clean Ru(0001), RuO4 adsorbed on a full inhibitor layer of butylphosphonic acid (bound by BuPO3H2 → PC4H10O3* + ½ H2; 5.7 per nm²), 1.57 nm² cell, gas at 10 Pa
functional: transition-state theory on r2SCAN+rVV10
remark: not checked against measurements; each molecule is taken to wait as the bound ion; the adsorbed precursor is ionized, so this holds only at about one per cell; the reference layer relaxed to a lower form; with estimated vibrations
log10 of the equilibrium fractional coverage of the molecular (non-dissociated) precursor state at 250 °C, ignoring its reactions: -1.3

neon–tungsten neutral-atom pair in isolation, lowest electronic state found, head-on collision, by centre-of-mass energy
functional: scalar-relativistic LDA
remark: not checked against measurements; lacks spin-orbit coupling, which matters here
r_min at 1 eV: 2.016 Å
r_min at 3 eV: 1.698 Å
r_min at 10 eV: 1.444 Å
r_min at 30 eV: 1.207 Å
r_min at 100 eV: 0.936 Å
r_min at 300 eV: 0.716 Å

gaseous MoCp(CO)2⁺, triplet, cation of: dicarbonyl(cyclopentadienyl)molybdenum
functional: B2GP-PLYP-D3(BJ)//ωB97X-D3(BJ)
remark: the singlet is spin-contaminated, so the true gap may differ much; a ground state's spin is unsure
singlet–triplet splitting ΔE_ST (singlet minus triplet, no ZPE): 0.04 eV

In-Zn-O in the amorphous phase (In:Zn at. ratio 5:1), O atom (bonded to 3 In at 2.07 to 2.09 Å), defect-free, quenched sample 2
functional: r²SCAN
remark: such values missed their lab check; a learned potential made the glass
C_Q(¹⁷O): 4.54 MHz
asymmetry parameter η of the electric field gradient tensor: 0.36

diamond cubic Si [Fd-3m], Tc on Si's site, charge 0, spin 1/2, about D2d symmetry, nucleus: Si with 4 Si at 2.36 Å, 7.69 Å from the atom with the most spin, mean of 4 alike
functional: HSE06
remark: the isotropic part lacks core polarization
isotropic ²⁹Si hyperfine parameter A_iso: -1.21 MHz
anisotropic part b of the silicon-29 hyperfine interaction (where A∥ = a + 2b): -0.18 MHz

amorphous form of InGaZnO4, nearest metal to an H on metal at interstitial H (charge -1)
functional: LAK ΔSCF on r2SCAN geometries
remark: not checked against measurements; a learned potential made the glass; without the cell's charged background, about 0.2 eV higher per unit of positive charge; some sites include a lasting rearrangement of the glass; most sites probably have a lower form
In 3d BE shift vs. the defect-free film's In mean (average of 16 In sites): -0.05 eV
lowest In 3d binding energy shift among 16 In sites with respect to the In average in the defect-free film: -0.49 eV
In 3d core-level binding energy shift relative to the In average in the defect-free film (maximum over 16 sites where the atom is In): 0.24 eV
mean In 3d binding-energy shift of the 8 sites coordinated by 4 O and 1 H, referenced to the mean for In in the defect-free film: 0.04 eV
mean In 3d binding-energy shift of the 8 sites coordinated by 5 O and 1 H, referenced to the mean for In in the defect-free film: -0.13 eV
Zn 2p BE shift vs. the defect-free film's Zn mean (average of 30 Zn sites): -0.06 eV

rock-salt magnesium oxide, point defect Tc_{Mg}, in its lowest form at each charge
functional: r²SCAN
remark: not checked against measurements
(2+/+) defect level above the top of the valence band: 2.34 eV
shift per unit pressure of the (+2/+1) defect level measured from the valence band edge, E_T − E_V: -15 meV/GPa
pressure coefficient of the (+2/+1) transition level relative to the conduction band, as depth below the CBM: 76 meV/GPa

the reaction AlH(N(CH3)2)2* → Al(N(CH3)2)2* + H* on Al/Rh-terminated RhAl(110)
functional: optB88-vdW//rev-vdW-DF2
remark: this method puts whole depositions too far uphill
reaction energy with each species adsorbed separately: 0.11 eV

amorphous HfSiO4 network, one H2 molecule, at one cell's lowest site, centred 2.56 Å from the nearest atom of the undisturbed glass, closest contact H to O 2.45 Å
functional: rev-vdW-DF2 on r2SCAN+rVV10 geometries
remark: not checked against measurements; a learned potential made the glass
incorporation energy E_inc (free-gas reference, negative means bound): -0.20 eV

diamond-cubic germanium, point defect H_{Ge}
functional: HSE06
remark: this method missed its lab check
most positive stable charge: 0.00 e

amorphous TiO2 with 4.1 OH per nm², reaction O-H* + Ti(NMe2)4 → O-Ti(NMe2)3* + HNMe2 (Ti(NMe2)4 = tetrakis(dimethylamido)titanium) at a full inhibitor layer of aniline (bound by aniline + OH* → C6H6N* + H2O; 2.7 per nm²), less one molecule per cell,, 1.46 nm² cell
functional: r2SCAN+rVV10
remark: one patch of a glass that a learned potential made
r‡(H–N) for the reacting atoms: 1.56 Å
r‡(Ti–O) for the reacting atoms: 2.22 Å
r‡(O–H) for the reacting atoms: 1.03 Å
r‡(Ti–N) for the reacting atoms: 2.30 Å

4H-silicon carbide, point defect Fe_{Si}, 4H polytype, charge -2, spin 2, on the hexagonal site of Si, about Cs symmetry, nucleus: Si with 4 C at 1.82 to 1.91 Å, 3.07 Å from the atom with the most spin, mean of 2 alike, the higher in isotropic coupling's size of 2 such
functional: PBEsol on HSE06 geometries
remark: sensitive to the k-mesh; the isotropic part lacks core polarization
isotropic ²⁹Si hyperfine parameter A_iso: -5.60 MHz
anisotropic part b of the silicon-29 hyperfine interaction (where A∥ = a + 2b): -0.60 MHz

gaseous O3, name: ozone
functional: ωB97M-V//ωB97X-D3(BJ)
remark: spin-contaminated
O 2p AO contribution to the ionized MO (vertical ionization): 97 %
r_rms of the orbital vacated on vertical ionisation: 1.0 Å

polar orthorhombic (Pca21) HfO2 with Ba on 9.38% of the cation sites and compensating vacancies on 4.69% of the O sites, stress-free, one quasi-random Hf29Ba3O61 cell
functional: LDA
remark: not checked against measurements; a more distorted form of the stress-free polar phase is lower
tr(ε_∞)/3: 5.10

amorphous 2:1:2 indium-gallium-zinc oxide, Ga atom (bonded to 4 O at 1.82 to 1.88 Å), defect-free, quenched sample 4
functional: LAK on r2SCAN geometries
remark: such values missed their lab check; a learned potential made the glass; the sign means little, as η is near 1
NQCC C_Q for Ga-71: -12.4 MHz

amorphous In-Ga-Zn oxide (In:Ga:Zn = 1:3:2), Ga atom (bonded to 4 O; 3.00 Å from the defect) at interstitial H (charge -1; as H on metal; nearest metals Ga at 1.5 Å, Zn at 2.6 Å, Ga at 3.0 Å, Ga at 3.0 Å and Ga at 3.1 Å)
functional: HSE06 on r2SCAN geometries
remark: such values missed their lab check; a learned potential made the glass; usually not the lowest form at this charge; the sign means little, as η is near 1
NQCC C_Q for Ga-71: -14.9 MHz

gaseous MoFCl4⁺, singlet, cation of: tetrachlorofluoromolybdenum
functional: ωB97X-D3(BJ)
Hirshfeld partial charge on molybdenum: 0.88 e
Hirshfeld partial charge on fluorine: -0.15 e
least positive chlorine partial atomic charge (Hirshfeld): 0.03 e
maximum Cl partial atomic charge (Hirshfeld): 0.08 e

SrGaGe [P63/mmc], r2SCAN structure
functional: LAK
⟨v_F⟩: 4.98 ×10⁵ m/s

free-standing rutile (P42/mnm) GeO2(101) slab with 3 cation layers, bare
functional: HSE06 on r2SCAN+rVV10 geometries
remark: this method missed its lab check; it may have no barrier to the lower form; only metastable; the k-mesh can miss a band edge
ionization energy from the bulk VBM averaged over both surfaces: 8.40 eV

the gas-phase ion-pair formation e⁻ + AlH3(NMe3) → AlH3⁻ + NMe3⁺ + e⁻
functional: PBE0-D3(BJ)//ωB97X-D3(BJ)
remark: not checked against measurements
thermochemical reaction threshold ΔE(0 K): 8.44 eV

ordered Hf0.5Zr0.5O2 [#65], point defect H_{i}
functional: r²SCAN
remark: this charge state isn't settled
Bader charge of the H atom in charge state -2: -0.56 e
Bader charge of the H atom in charge state -3: -0.60 e

amorphous 10:1:1 indium-gallium-zinc oxide, O atom (bonded to 3 In and 1 Ga; 3.21 Å from the defect) at interstitial H (charge +1; as a hydroxyl; nearest metals In at 2.6 Å, In at 2.7 Å, In at 2.7 Å, Ga at 2.9 Å and In at 3.0 Å)
functional: r²SCAN
remark: not checked against measurements; a learned potential made the glass; without the cell's charged background, about 0.2 eV higher per unit of positive charge; with the core hole its sign may differ
O 1s binding energy shift without final-state effects, relative to the O average in the defect-free film: 0.76 eV
change in the atom's initial-state O 1s binding energy on introducing the defect: 0.26 eV

a Si dangling bond (backed by two C and one N) near the interface of nitrided SiO2 on 4H-SiC(11-20), 0.6 Å into the 4H-SiC from interface 1, total charge 0, reaction: Si-H → H in one of that atom's back bonds
functional: r2SCAN + harmonic transition-state theory
remark: one path at one site in one model; the bonds that change differ from those named; only H's modes are counted; no tunnelling; the same calculation in HSE06 missed its lab check
H/D KIE for the forward step at 125 °C: 1.8
H/D KIE for the forward step at 400 °C: 1.6
reverse-rate isotope ratio, H over D, at T = 125 °C: 2.4
reverse-rate isotope ratio, H over D, at T = 400 °C: 1.9

tetragonal Nb4N3, r2SCAN structure
functional: r2SCAN + Boltzmann transport with a constant mean free path
remark: this method missed its lab check; a component's sign depends on the scattering that is assumed; the bands' parts of the mean Hall coefficient nearly cancel, so unequal scattering could change even its sign
ordinary Hall coefficient for B ∥ a and ω_cτ ≪ 1 at 295 K (R_H < 0 for electrons): 0.527 ×10⁻¹⁰ m³/C
R_H (ordinary, B → 0, B ∥ c, T = 295 K, negative if electron-like): -0.121 ×10⁻¹⁰ m³/C
ordinary R_H at 295 K (low-field limit, directional average, negative if electron-like): 0.311 ×10⁻¹⁰ m³/C

amorphous form of Ga2O3, O atom (neighbours Ga at 1.78 Å (which has 4 O), Ga at 1.78 Å (3 O); 3.3 Å from the defect) at an O vacancy (charge +1; the missing O was bonded to 4 Ga; nearest metals Ga at 1.7 Å, Ga at 2.1 Å, Ga at 2.2 Å, Ga at 2.3 Å and Ga at 3.3 Å)
functional: LAK on r2SCAN geometries
remark: a learned potential made the glass; this form is never the stable one in HSE06
s-like net spin within the atom's PAW radius: 0.003 electrons
α minus β p-electron population in the atom's PAW sphere: 0.055 electrons

the gas-phase dissociative ionization e⁻ + MoF → Mo⁺ + F + 2 e⁻
functional: ωB97M-V//ωB97X-D3(BJ)
remark: not checked against measurements
thermochemical reaction threshold ΔE(0 K): 11.77 eV

gaseous Sb(NMe2), name: (dimethylamido)antimony
functional: ωB97M-V//ωB97X-D3(BJ)
remark: a ground state's spin is unsure
spin multiplicity of the lowest electronic state: 3

SiO2(101) (α-cristobalite, 4.9 single silanols/nm²), band of the rock of CH3 bonded to C (mixed with the wag of CH2 bonded to C and Si; C-C stretch of CH2 bonded to C and Si; the higher in wavenumber of 2 such; one mode per cell) at the reacting site after the step O-H* + Si(nPr)Cl3 → O-Si(nPr)Cl2* + HCl, 1.6 nm² cell
functional: r2SCAN+rVV10
remark: the product may have lower forms
band composition (share of the assigned motion): 43 %

amorphous 1:1:2 indium-gallium-zinc oxide, Zn atom (bonded to 4 O; 3.63 Å from the defect) at an O vacancy holding two H (charge 0; as two H on metals; the missing O was bonded to 3 In and 1 Zn; nearest metals In at 2.1 Å, Zn at 2.3 Å, In at 2.5 Å, In at 2.6 Å and Zn at 3.4 Å)
functional: r²SCAN
remark: not checked against measurements; a learned potential made the glass; includes a lasting rearrangement of the glass; with the core hole its sign may differ
Zn 1s binding energy shift without final-state effects, relative to the Zn average in the defect-free film: -0.30 eV
change in the atom's initial-state Zn 1s binding energy on introducing the defect: -0.35 eV

loss of one O atom from adsorbed CH2CHO to the Mo(110) surface, leaving CH2CH* and O*
functional: rev-vdW-DF2
remark: this method missed its lab check
transition-state energy relative to the adsorbed reactant: 0.55 eV

gaseous TaCl4(O2CH)⁺, doublet, cation of: tetrachloro(formato)tantalum
functional: ωB97X-D3(BJ)
θ_min(Cl–Ta–O): 83 °
widest Cl–Ta–O angle: 154 °
oxygen–tantalum–oxygen angle: 61 °

amorphous In-Ga-Zn oxide (In:Ga:Zn = 2:1:1), O atom (bonded to 3 Ga; 3.43 Å from the defect) at an O vacancy holding one H (charge +1; as H on metal; the missing O was bonded to 2 In, 1 Ga and 1 Zn; nearest metals In at 2.1 Å, Zn at 2.2 Å, In at 2.2 Å, Ga at 2.5 Å and Zn at 3.0 Å)
functional: r²SCAN
remark: such values missed their lab check; a learned potential made the glass
C_Q(¹⁷O): 5.07 MHz
asymmetry parameter η of the electric field gradient tensor: 0.64